Computed values

Crystal, Case, Theory, Remark, q_IAO(O) in the ground state [e]
SiO2-covered Si(001) (model #2), O atom (bonded to 2 Si at 1.62 to 1.64 Å with an angle of 145°; 4.3 Å from the defect's centre; 0.9 Å into the amorphous SiO2 from the interface) at an O vacancy (charge 0; 0.9 Å into the Si from the interface) in a stack, DFT-HSE06, one small model of the interface, -0.91